First-principles data

[BLYP] VCl3, sheet, +2.4% biaxial strain in its plane: near-Fermi-level density of states (DOS, window half-width ≈ 0.2 eV) = 0.654 states/eV per atom, spin polarisation of the electronic states near the Fermi level = 100 %, largest atomic spin magnetic moment = 2.071 μ_B, E_strained − E_unstrained = 6.188 meV per atom, mean normal membrane stress (tension positive) = 0.971 N/m
[PBE+D3(BJ)] monoclinic NbPtS4 (P2/m, #10), at 0.5 GPa: near-Fermi-level density of states (DOS, window half-width ≈ 0.2 eV) = 0.621 states/eV per atom
[DFT-PBE] tetragonal NbTi (I41/amd, #141): near-Fermi-level density of states (DOS, window half-width ≈ 0.2 eV) = 1.661 states/eV per atom
[DFT-PBEsol] MoNb2S6Se2W, two-dimensional (2D) nanosheet, +1.5% biaxial strain in its plane: near-Fermi-level density of states (DOS, window half-width ≈ 0.2 eV) = 0.524 states/eV per atom, E_strained − E_unstrained = 6.100 meV per atom, mean normal membrane stress (tension positive) = 2.148 N/m
[DFT-PBE] rhombohedral CoPtSe2 (R-3m, #166): near-Fermi-level density of states (DOS, window half-width ≈ 0.2 eV) = 0.827 states/eV per atom, average band velocity magnitude at E_F = 2.821 10⁵ m/s, ħω_p (directional average) = 3.555 eV, ab-plane unscreened plasma frequency = 3.769 eV, bare c-axis plasma frequency ω_p,c = 3.084 eV, direction-averaged ρλ = 12.55 10⁻¹⁶ Ω m²
[DFT-PBEsol] Ag3Al5 (Amm2), +1.5% uniaxial strain along [001]: near-Fermi-level density of states (DOS, window half-width ≈ 0.2 eV) = 0.342 states/eV per atom, uniaxial stress (+ tensile, − compressive) = 0.995 GPa
[DFT-PBEsol] CaCoO3 (Pm-3m), at 8 GPa: near-Fermi-level density of states (DOS, window half-width ≈ 0.2 eV) = 0.649 states/eV per atom, spin polarisation of the electronic states near the Fermi level = -76.94 %, largest atomic spin magnetic moment = 1.742 μ_B
[PBE+D3(BJ)] alpha-tin(II) oxide (P4/nmm, #129), -2.25% biaxial strain in the (001) plane: near-Fermi-level density of states (DOS, window half-width ≈ 0.2 eV) = 0.064 states/eV per atom, E_strained − E_unstrained = 9.751 meV per atom, mean biaxial stress (tension positive) = -4.058 GPa
[DFT-PBE] trigonal CN2Nb2W (P3m1, #156): near-Fermi-level density of states (DOS, window half-width ≈ 0.2 eV) = 0.189 states/eV per atom
[optB88-vdW] trigonal MoNbTa (P3m1, #156): near-Fermi-level density of states (DOS, window half-width ≈ 0.2 eV) = 0.924 states/eV per atom, average band velocity magnitude at E_F = 4.951 10⁵ m/s
[DFT-r2SCAN] hexagonal Cd4P2Se (P-6m2, #187): near-Fermi-level density of states (DOS, window half-width ≈ 0.2 eV) = 0.042 states/eV per atom
[RPBE] orthorhombic HfO4W (Cmmm, #65): near-Fermi-level density of states (DOS, window half-width ≈ 0.2 eV) = 0.775 states/eV per atom
[DFT (LDA)] hexagonal copper(II) sulphide (P63mc, #186): near-Fermi-level density of states (DOS, window half-width ≈ 0.2 eV) = 0.737 states/eV per atom
[DFT (LDA)] cubic GeMgNi2 (Fm-3m, #225), on the lattice of Ni2MgSn: near-Fermi-level density of states (DOS, window half-width ≈ 0.2 eV) = 0.627 states/eV per atom, average band velocity magnitude at E_F = 5.021 10⁵ m/s, largest atomic spin magnetic moment = 0.000 μ_B
[DFT-PBEsol] PtPd2Ni3Si3 (Pm), +1% biaxial strain in the (001) plane: near-Fermi-level density of states (DOS, window half-width ≈ 0.2 eV) = 0.247 states/eV per atom
[DFT-r2SCAN] hexagonal CNNbW (P-6m2, #187), on the lattice of HfNbCN: near-Fermi-level density of states (DOS, window half-width ≈ 0.2 eV) = 0.476 states/eV per atom, average band velocity magnitude at E_F = 4.640 10⁵ m/s
[DFT-r2SCAN] orthorhombic MnV3 (Cmmm, #65), +2.4% uniaxial strain along [001]: near-Fermi-level density of states (DOS, window half-width ≈ 0.2 eV) = 0.966 states/eV per atom
[BLYP] A15 SnV3: near-Fermi-level density of states (DOS, window half-width ≈ 0.2 eV) = 1.510 states/eV per atom
[PBE+D3(BJ)] trigonal Se4SnV (P-3m1, #164), +1.5% uniaxial strain along [11-20], other dimensions held: near-Fermi-level density of states (DOS, window half-width ≈ 0.2 eV) = 0.455 states/eV per atom, spin polarisation of the electronic states near the Fermi level = 70.43 %, largest atomic spin magnetic moment = 1.276 μ_B, E_strained − E_unstrained = 1.473 meV per atom, uniaxial stress (+ tensile, − compressive) = 1.329 GPa
[DFT-PBE] cubic IrMgO6Sr2 (Fm-3m, #225), -1.2% biaxial strain in the (001) plane (remark: not the ground state): near-Fermi-level density of states (DOS, window half-width ≈ 0.2 eV) = 0.510 states/eV per atom, spin polarisation of the electronic states near the Fermi level = 2.17 %, largest atomic spin magnetic moment = 0.665 μ_B, E_strained − E_unstrained = 2.848 meV per atom, mean biaxial stress (tension positive) = -3.189 GPa
[DFT-PBE] hexagonal NbScTi6 (P-6m2, #187): near-Fermi-level density of states (DOS, window half-width ≈ 0.2 eV) = 1.116 states/eV per atom
[DFT-r2SCAN] trigonal N4NbTa2V (P3m1, #156), at 1.5 GPa: near-Fermi-level density of states (DOS, window half-width ≈ 0.2 eV) = 0.313 states/eV per atom
[revPBE] AsInS4, two-dimensional (2D) nanosheet (remark: doubtful: the average over energy may be far from the value at the Fermi level itself, and can even change the other way): near-Fermi-level density of states (DOS, window half-width ≈ 0.2 eV) = 0.402 states/eV per atom
[DFT-PBE] hexagonal ReS4V (P-6m2, #187): near-Fermi-level density of states (DOS, window half-width ≈ 0.2 eV) = 0.874 states/eV per atom
[DFT (LDA)] monoclinic AgGaSeTe (Cm, #8), -2.4% uniaxial strain along [001], other dimensions held: near-Fermi-level density of states (DOS, window half-width ≈ 0.2 eV) = 0.409 states/eV per atom, average band velocity magnitude at E_F = 7.049 10⁵ m/s, E_strained − E_unstrained = 3.260 meV per atom, uniaxial stress (+ tensile, − compressive) = -1.940 GPa
[DFT-PBEsol] tetragonal S2Sb2SnTe2 (I-4m2, #119): near-Fermi-level density of states (DOS, window half-width ≈ 0.2 eV) = 0.377 states/eV per atom
[optB86b-vdW] tetragonal GeHfMo (I4mm, #107): near-Fermi-level density of states (DOS, window half-width ≈ 0.2 eV) = 0.429 states/eV per atom, average band velocity magnitude at E_F = 3.117 10⁵ m/s
[DFT-PBE] orthorhombic CHf2Si (Pmmn, #59), at 12 GPa: near-Fermi-level density of states (DOS, window half-width ≈ 0.2 eV) = 0.245 states/eV per atom
[DFT-PBEsol] tetragonal Cu2Sb2Sr (P4/nmm, #129), +0.5% biaxial strain in the (001) plane: near-Fermi-level density of states (DOS, window half-width ≈ 0.2 eV) = 0.304 states/eV per atom, E_strained − E_unstrained = 0.262 meV per atom, mean biaxial stress (tension positive) = 0.475 GPa
[DFT-PBE] orthorhombic ordered Si0.5Ge0.5 (Iba2, #45), +3.6% biaxial strain in the (001) plane, other dimensions held: near-Fermi-level density of states (DOS, window half-width ≈ 0.2 eV) = 0.119 states/eV per atom
[DFT-PBEsol] rhombohedral ordered Ge0.25Si0.75C (R3m, #160), at 10 GPa (remark: doubtful: the k-mesh, or the interpolation on it, may be too coarse): near-Fermi-level density of states (DOS, window half-width ≈ 0.2 eV) = 0.096 states/eV per atom
[SCAN] tetragonal C2Co3Mg2Pt3 (P-4m2, #115) (remark: doubtful: the cells may be in different spin or electronic states, so their differences needn't come from the stated change): near-Fermi-level density of states (DOS, window half-width ≈ 0.2 eV) = 0.312 states/eV per atom